ordered Mg$_{0.25}$Cd$_{0.5}$Zn$_{0.25}$Te [R3m], R3m atomic arrangement with 10% mixed pairs
functional: PET-OMat-S (machine-learned potential)
E$_{rel}$ (reference: R3m ordering, 40% unlike pairs): 1.059 meV per atom

BaSrLa2N2O2 [R3m], R3m order with 10% unlike pairs
functional: BEEF-vdW
remark: doubtful: it includes the strain energy of another functional's geometry
E$_{rel}$ (reference: R3m ordering, 40% unlike pairs): 42.60 meV per atom